r²SCAN run on NiMgSi in I4/mmm, tetragonal, neutral vacancy on the Si sublattice, supercell size: 30 atoms finished: mean radial displacement of the defect's first coordination shell (positive outward) = -0.006 Å, maximum atomic displacement in the host lattice = 0.105 Å
PET-OMat-S (machine-learned potential) run on Sn2Sc5Sb in I4/mcm, tetragonal, neutral Sb antisite on the Sn site, 32-atom cell, μ_i = μ_i(pure element) finished: formation energy E_f = -0.49 eV
PBEsol run on ordered In0.8Al0.2N in I-4m2, tetragonal, (100) surface, 3.4 Å thin film (remark: doubtful: the cells may differ in a second way, such as a distortion that only some of them made, so their differences needn't come from the stated change) finished: computed direct band gap = 0.943 eV
vdW-DF3-opt1 run on Sc2ZrNiCu2Al2Ga in Amm2 finished: DOS within ~0.4 eV of E_F = 0.572 states/eV per atom, mixing enthalpy with respect to Amm2 Sc2ZrNiCu2Al3 and Amm2 Sc2ZrNiCu2Ga3 = -0.594 meV atom⁻¹
SOGGA run on AlIn3PAs3 in Pm, monoclinic, Al-site Sn, 1 of 4 replaced finished: computed energy gap between occupied and unoccupied states = 0.000 eV
r²SCAN run on HgNa2Se2 in I4/mmm, tetragonal, neutral vacancy on the Hg sublattice, 25-atom cell, μ_i = μ_i(pure element) (remark: doubtful: it includes the strain energy of another functional's geometry) finished: formation energy E_f = 2.72 eV
r²SCAN run on AuPd2RhMg4 in R-3m, rhombohedral, neutral vacancy on the Au sublattice, supercell size: 32 atoms finished: maximum atomic displacement in the host lattice = 0.062 Å
r²SCAN run on TiSiO4 in P-421m, tetragonal, (100) surface, 4.4 Å thin film finished: CBM depth below vacuum = 4.72 eV
MACE-MPA-0 (machine-learned potential) run on corundum-type In2O3, (11-20) surface, 5.5 Å thin film finished: surface energy σ = 1.16 J/m2
SevenNet-0 (machine-learned potential) run on HgCd2O3 in Imm2, orthorhombic finished: Hill-averaged shear modulus G_H = 14.32 GPa, polycrystalline Young's modulus (Hill) = 40.64 GPa, VRH Poisson's ratio = 0.419, polycrystalline longitudinal sound velocity = 3.700 km s⁻¹, transverse acoustic velocity v_T in polycrystalline form = 1.383 km s⁻¹, θ_D from elastic constants = 180.0 K
PBEsol run on CoMoNbTi in F-43m, cubic, Co-site Ni, 1 of 8 replaced (remark: doubtful) finished: net spin magnetization integrated over the cell = 0.000 μB, maximum local spin moment = 0.000 μB, spin polarization near the Fermi level = 5.61 %
PBEsol run on Y3CoAl3Sn2 in P-62m finished: formation energy = -0.67 eV per atom
r²SCAN run on Zn4HgS4Se in Cm, monoclinic, neutral vacancy on the S sublattice (site 2 of 4), supercell size: 30 atoms finished: mean radial displacement of the defect's first coordination shell (positive outward) = -0.360 Å, maximum atomic displacement in the host lattice = 0.599 Å
PBEsol run on Zn2PdNb in P4/mmm, tetragonal, (110) surface, 4.1 Å thin film finished: work function φ = 4.47 eV
r²SCAN run on VNb4N5 in P-6m2, hexagonal, neutral vacancy on the N sublattice (site 1 of 3), supercell size: 40 atoms finished: DOS within ~0.4 eV of E_F = 0.214 states/eV per atom
r²SCAN-L run on Zn2AuY3 in P4/mmm, tetragonal, (110) surface, 10.0 Å thin film finished: DOS within ~0.2 eV of E_F = 0.833 states/eV per atom
PBEsol run on MgRuFeP2 in I-4m2, neutral Ru vacancy, 25-atom cell, from the pure elements finished: formation energy E_f = 1.33 eV
optB88-vdW run on HfTiCN in P4/mmm, tetragonal, (110) surface, 6.6 Å thin film finished: work function φ = 3.32 eV
LDA run on In2Ag6Au in C2/m, monoclinic, neutral Ag antisite on the In site, 36-atom cell, μ_i = μ_i(pure element) (remark: doubtful: it includes the strain energy of another functional's geometry) finished: formation energy E_f = 0.53 eV
AM05 run on delafossite GaCuO2 in R-3m, rhombohedral finished: formation energy = -1.31 eV per atom
HSE06 run on ordered Rb2Al2.5In0.5 in Imm2, orthorhombic finished: average distance between Al and its 4 nearest neighbours = 2.741 Å
GW (G0W0 from PBEsol) run on MgCa2O3 in Immm, orthorhombic, (001) surface, 9.8 Å thin film (remark: doubtful) finished: computed energy band gap = 3.76 eV
r²SCAN run on Pb3Cd3S5Se in P1, neutral S-on-Pb antisite (site 2 of 3), 24-atom cell finished: mean radial displacement of the defect's first coordination shell (positive outward) = 0.076 Å, maximum atomic displacement in the host lattice = 0.926 Å
PET-MAD-S 1.6+D3(BJ) (machine-learned potential) run on YCuTe2 in P2/m, Sb substituting for Te (next to 2 Cu), 1 in 16 finished: energy of substitution = 1.30 eV
PBEsol run on ZrAg3KSe4 in P-43m, cubic finished: static dielectric constant ε_0 = 6.6
OFR2 run on Hf3Fe2Ni in P4/mmm, Pt substituting for Ni, 1 in 4 (remark: doubtful: the average over energy may be far from the value at the Fermi level itself, and can even change the other way) finished: DOS within ~0.4 eV of E_F = 0.770 states/eV per atom
PBEsol run on Ni2Pt2TiSi3 in P2 (remark: doubtful: the cell and its end members may not have kept one structure) finished: mixing enthalpy with respect to Cmm2 Ni4TiSi3 and Cmm2 Pt4TiSi3 = 12.59 meV atom⁻¹
PBEsol run on BiZn3Pd12 in P4/mmm, tetragonal, neutral Bi antisite on the Pd site (site 3 of 5), supercell size: 32 atoms finished: DOS within ~0.4 eV of E_F = 0.637 states/eV per atom
r²SCAN+D4 run on Al2MgSe4 in I-42m, tetragonal, Se-site Br, 1 of 20 replaced finished: computed largest spacing between adjacent energy levels near the Fermi level = 2.308 eV, computed energy gap between occupied and unoccupied states = 0.000 eV
r²SCAN run on Ca4Sb2N in I4/mmm, tetragonal, (100) surface, 7.1 Å thin film finished: DOS within ~0.2 eV of E_F = 0.681 states/eV per atom
r²SCAN run on Ni3NbCa2As4 in P-4m2, tetragonal, neutral vacancy on the As sublattice (site 3 of 3), 30-atom cell, μ_i = μ_i(pure element) finished: formation energy E_f = 4.08 eV
HSE06 run on IrKS2, (11-20)-oriented film, thickness t ≈ 11 Å (ordered-cell indices), Ag substitution at the outermost K sites finished: E_vac − E_VBM = 5.54 eV